{"formula": "bilayer of GaSe-type Ga2SSe (S-Ga-Ga-Se from the bottom) on GaSe midway between AbbA BccB and AbbA CaaC stacking", "case": "stacking listed bottom to top, anions in uppercase, layers strained to a common in-plane lattice constant", "xc": "r²SCAN+rVV10", "remark": "not checked against measurements", "stacking energy relative to AbbA BccB [meV per unit cell]": 14.99, "interlayer gap Δz between the interfacial atomic planes [angstrom]": 3.355, "potential step ΔV (upper minus lower vacuum) [mV]": 214.8}
{"formula": "monoclinic ZrO2", "sg": "No. 14", "case": "substitutional manganese on the zirconium site, net spin moment: 4 μB for charge +1, 3 μB for charge 0", "xc": "HISS", "remark": "the spin is unsure; such values missed their lab check", "vertical emission energy for radiative electron capture at charge state +1 [eV]": 3.61}
{"formula": "interstitial H near the Si2N2O/Si(001) interface", "case": "1.3 Å from interface 2 into the Si, q = +1: bonded to 2 Si, q = -1: bonded to 1 Si", "xc": "DFT-HSE06", "remark": "one site in one model; this method missed its lab check", "isotropic Si-29 hyperfine coupling constant of the atom with the largest spin density, charge state 0 [MHz]": -279.7}
{"formula": "zinc-blende InP", "sg": "F-43m", "case": "P on In's site, charge +1, spin 1/2, about C3v symmetry, nucleus: In with 4 P at 2.56 to 2.57 Å, 10.51 Å from the atom with the most spin, mean of 3 alike", "xc": "r²SCAN on HSE06 geometries", "remark": "its structure isn't quite that of the measured centre; the isotropic part lacks core polarization; in a test radical the isotropic part was over 25% off the all-electron value", "¹¹⁵In isotropic hyperfine constant [MHz]": 27.5, "anisotropic ¹¹⁵In hyperfine interaction constant b (A∥ = a + 2b) [MHz]": 1.09}
{"formula": "HfZrO4", "sg": "No. 7", "case": "scandium–hydrogen defect pair (Sc_Hf–H_i), net spin moment: 0 μB for charge 0, 1 μB for charge -1", "xc": "DD-r²SCAN", "remark": "one charge is never the lowest (negative U); the host itself traps this carrier about as well", "acceptor ionization energy (0/-) [eV]": 5.83, "E_CBM - E(0/-) [eV]": 0.50}
{"formula": "cubic diamond (C)", "case": "interstitial boron, overall spin moment 0 μB when the defect charge is -1, 1 μB when it is -2, metastable arrangement when it is -1", "xc": "DFT-r2SCAN", "remark": "the same atoms are lower as another defect; one charge would lose its carrier to a band; such values missed their lab check", "energy released on relaxing charge state -1 from the equilibrium geometry of charge state -2 to its own [eV]": 0.20, "mean number of phonons emitted (Huang–Rhys factor) on relaxing in charge state -1 from the charge -2 geometry": 3.1, "effective vibrational quantum ħΩ at charge -1 along the generalized coordinate Q between charge states -1 and -2 [meV]": 64, "energy released on relaxing charge state -2 from the equilibrium geometry of charge state -1 to its own [eV]": 0.22, "mean number of phonons emitted (Huang–Rhys factor) on relaxing in charge state -2 from the charge -1 geometry": 3.1, "effective vibrational quantum ħΩ at charge -2 along the generalized coordinate Q between charge states -1 and -2 [meV]": 72}
{"formula": "loss of one H atom from adsorbed CH3N(CH2)CH3 to the Al/Ru-terminated RuAl(110) surface, leaving CH3N(CH)CH3* and H*", "xc": "harmonic transition-state theory on RPBE//rev-vdW-DF2", "log10 of the forward rate constant in s⁻¹ at 200 °C": 11.3, "log10 of the forward rate constant in s⁻¹ at 300 °C": 11.6, "log10 of the forward rate constant in s⁻¹ at 400 °C": 11.8, "log10 of the site-normalized backward rate constant in s⁻¹ at unit coverages, 300 °C": 7.8}
{"formula": "the aqueous cleavage of the Si-N bond of Si(NH2)3-NH2 (a cluster model of silicon nitride) by F⁻", "case": "no further explicit waters, etchant at 1 mol/L, associative path", "xc": "DLPNO-CCSD(T)/CBS//B3LYP-D4 plus ωB97M-V/SMD solvation", "remark": "this method missed its lab check; with so few waters the separated reactants lie too high, so the etchant seems too reactive", "relative Gibbs energy of the pre-reactive complex (25 °C, separated reactants as zero) [kJ mol⁻¹]": 5.5, "Gibbs energy of activation Δ‡G for TS1 measured from the isolated reactants (formation of the Si-F bond, 25 °C) [kJ mol⁻¹]": 29.6, "free energy of the adduct intermediate relative to the isolated reactants at 25 °C [kJ mol⁻¹]": 0.2, "free energy of the second transition state (Si–N bond breaking) relative to the isolated reactants at 25 °C [kJ mol⁻¹]": 95.9, "ΔG of the product complex vs. separated reactants (25 °C) [kJ mol⁻¹]": 37.5}
{"formula": "Si replacing Ti in the TiN(001)/m-HfO2(010)/TiN(001) stack with 7.5 additional O per square nanometre", "case": "interface 1, electrode-side interfacial plane, coordination 5 N + 1 O, 9.4×10^13 cm^-2", "xc": "DFT-r2SCAN", "remark": "one site in one model", "closest-neighbor bond length of the Si atom, to O [angstrom]": 1.660, "Bader charge on Si [e]": 3.16}
{"formula": "F-terminated β-Ga2O3(010) (11.6 F/nm²)", "case": "ligand transfer F* + SiF3Cl → Cl* + SiF4, which hands Cl to a top Ga atom (originally bonded to 3 F and 2 O), A = 1.37 nm² per surface cell", "xc": "ωB97M-V//r²SCAN+rVV10", "remark": "not checked against measurements; the surface is metastable, as it has a lower form", "ΔE of the deepest bound state found vs. the separated reactants [eV]": -1.60}
{"formula": "a Si vacancy near the interface of SiO2 on 4H-SiC(1-100)", "case": "3.7 Å into the 4H-SiC from interface 1, at a site bonded to 4 C", "xc": "DFT-HSE06", "remark": "one site in one model; one charge is only metastable; this method missed its lab check", "defect level (-3/-4) above EV of 4H-SiC [eV]": 3.31, "E_CBM − ε(-3/-4) in 4H-SiC [eV]": -0.17, "thermodynamic charge-state transition energy (-3/-4) measured from the valence band top of amorphous SiO2 [eV]": 5.46, "(-3/-4) charge transition level below the CBM of amorphous SiO2 [eV]": 2.01}
{"formula": "clean rutile SnO2 (110) surface", "case": "ordered monolayer of the amine C8H19N (R-NH2 → RNH2*, R = octyl)", "xc": "optB88-vdW on rev-vdW-DF2 geometries", "remark": "not checked against measurements; sensitive to the slab's thickness; a small difference, which magnifies errors; at one density or more, not every molecule is bonded to the surface", "ΔE per added molecule (3.11 → 4.66 molecules/nm², ΔE < 0 favorable) [eV]": -1.2}
{"formula": "gas-phase dissociative electron attachment e⁻ + Zr(NCO)(NMe2)3 → Zr(NCO)(NMe2)2⁻ + NMe2", "xc": "r²SCAN-D4//ωB97X-D3(BJ)", "remark": "not checked against measurements", "thermodynamic threshold energy at 0 K [eV]": 3.29}
{"formula": "α-Ga2O3 (R-3c) with 1.56 % of the Ga atoms substituted by Sn, i.e. 6.5×10²⁰ Sn per cm³", "case": "regularly spaced neutral dopants, constrained to the pristine r2SCAN cell, no SO coupling", "xc": "DFT-r2SCAN", "remark": "not checked against measurements", "height of the Fermi level above the conduction band bottom for rigid-band doping of the pure crystal to the same free-electron density [eV]": 0.883, "DOS at the Fermi level in the rigid-band approximation (undoped host, same electron density) [per eV per cm³]": 1.3e+21}
{"formula": "amorphous indium zinc oxide with an atomic In:Zn ratio of 1:3", "case": "Zn atom (with a share of the trapped electrons; neighbours O at 1.94, 2.02 and 2.04 Å; nearest metal Zn at 2.69 Å; 1.44 Å from the defect) at an O vacancy with one H 3.0 Å away (charge -1; as H on metal; the missing O was bonded to 1 In and 3 Zn; the metals nearest to the vacant site are Zn at 1.4 Å, Zn at 1.5 Å, In at 2.1 Å, Zn at 2.5 Å and Zn at 3.2 Å)", "xc": "LAK on r²SCAN geometries", "remark": "such values missed their lab check; a learned potential made the glass; it may ionize in a larger cell; metals trap two of the electrons, and in HSE06 such forms are almost never as stable as charge +1", "⁶⁷Zn quadrupolar coupling constant C_Q [MHz]": -11.7, "η (EFG)": 0.10}
{"formula": "the reaction HCHO* → CH2* + O* on Ru(0001) precovered with 1.3 dmpd per nm²", "case": "1.59 nm² cell, dmpd: 2,4-dimethylpentadienyl", "xc": "rev-vdW-DF2", "remark": "this method missed its lab check on clean surfaces' barriers; any barrier to entering the layer is left out", "TS energy vs. gas-phase reactant [eV]": -0.40}
{"formula": "polar orthorhombic (Pca21) HfO2 with Mg on 6.25% of the cation sites and W on 6.25% of the cation sites", "case": "stress-free, one quasi-random Hf28Mg2W2O64 cell", "xc": "r²SCAN+rVV10", "effective CN of O": 3.3, "mean bond length at O sites [angstrom]": 2.109}
{"formula": "CaF2", "sg": "No. 225", "case": "substitutional lead on the calcium site", "xc": "DFT-r2SCAN", "r_min(Pb–F), charge state q = +2 [angstrom]": 2.20, "Δr(Pb) from the lattice site, q = +2 [angstrom]": 0.00, "r_min(Pb–F), charge state q = -2 [angstrom]": 2.52, "Δr(Pb) from the lattice site, q = -2 [angstrom]": 0.37, "r_min(Pb–F), charge state q = -3 [angstrom]": 2.51, "Δr(Pb) from the lattice site, q = -3 [angstrom]": 0.73}
{"formula": "amorphous indium zinc oxide with an atomic In:Zn ratio of 1:2", "case": "Zn atom (bonded to 4 O; 2.30 Å from the defect) at an O vacancy holding two H (charge +2; as one H on metal and a hydroxyl; the missing O was bonded to 2 In and 2 Zn; nearest metals In at 2.1 Å, Zn at 2.1 Å, Zn at 2.4 Å, In at 2.8 Å and Zn at 3.0 Å)", "xc": "DFT-r2SCAN", "remark": "not checked against measurements; a learned potential made the glass; without the cell's charged background, about 0.2 eV higher per unit of positive charge; with the core hole its sign may differ", "Zn 1s XPS binding energy shift (initial-state approximation) referenced to the mean of all Zn sites in the defect-free film [eV]": 0.48, "initial-state Zn 1s core-level binding energy shift relative to the same atom in the defect-free structure [eV]": 0.38}
{"formula": "hydroxylated wz-ZnO(0001) with 5.6 bridging OH per nm²", "case": "reaction OH* + AcOH → OAc* + H2O (surface group's replacement), lateral cell area of 1.08 nm²", "xc": "RPBE//r²SCAN+rVV10", "remark": "not checked against measurements; the polar slab has an unscreened field; the product isn't quite the equation's", "reaction energy ΔE, separated reactants → separated products [eV]": -0.59, "E_rxn with the gaseous product still adsorbed, relative to the separated reactants [eV]": -1.25, "desorption energy of the volatile product [eV]": 0.65}
{"formula": "fluorinated (001) surface of monoclinic HfO2 with a bridging F coverage of 7.6 nm⁻²", "case": "surface Hf atom (bonded to 4 O and 2 F, and to O of the adsorbate; 1.0 Å below the adsorbate-free surface's top heavy atom) beside intact adsorbed RuO4, 0.95 nm⁻² coverage", "xc": "HSE06 ΔSCF on r²SCAN+rVV10 geometries", "remark": "its lab check passed, but had no case like this; one of several forms of this termination; the surface is metastable, as it has a lower form; its calibration, in a metal, may not carry over; less sure for a transition metal in a compound", "Hf 4f7/2 binding energy (referenced to the vacuum level of the adsorbate-free surface, calibrated to one measured line) [eV]": 22.74}
{"formula": "the reaction Si3H8* → SiH3SiH2* + SiH3* on Si-terminated NbSi2(10-12) precovered with 7.8 CH3O per nm²", "case": "1.53 nm² cell", "xc": "optB88-vdW//rev-vdW-DF2", "remark": "not checked against measurements; the surface itself rearranges; an adsorbed state may be short-lived; it may split as it lands; the layer rearranges into a higher form than its reference, and a lower one may exist", "energy change of the surface reaction, each species adsorbed on its own [eV]": 1.14}
{"formula": "(101) face of alpha-cristobalite SiO2 with 2.4 O-bound trimethylsilyl groups and 2.4 OH groups per square nanometre", "case": "F atom (bonded to Si; one of 2 alike) of intact adsorbed SiF2, 0.61 nm⁻² coverage", "xc": "r²SCAN on r²SCAN+rVV10 geometries", "remark": "one of several forms of this termination; at best metastable, as a reacted form is lower", "Bader effective charge of fluorine in the ground state [e]": -0.87, "Bader charge on F in the core-hole state, including the charge of the hole [e]": -0.06, "core-hole-induced increase in the adsorbate's Bader electron count (overestimates CT)": 0.13, "difference between the highest and lowest initial-state F 1s shifts of like atoms [eV]": 0.21}
{"formula": "reaction Ir(C2H4)2(acac)* → Ir(CH3C(O)CC(CH3)O)(C2H4)2* + H* on Ir(111) precovered with 11.2 Al per nm²", "case": "1.61 nm² cell, acac: acetylacetonate", "xc": "harmonic transition-state theory on RPBE//rev-vdW-DF2", "remark": "the surface itself rearranges; an adsorbed state may be short-lived; the barrier may be too high, as the path starts above the reactants' lowest state; the search may have missed a lower arrangement of the layer; may be too fast, as any rise to the separated fragments isn't counted", "log10 of the forward rate constant in s⁻¹ at 200 °C": -4.5, "log10 of the forward rate constant in s⁻¹ at 300 °C": -1.2, "log10 of the forward rate constant in s⁻¹ at 400 °C": 1.2}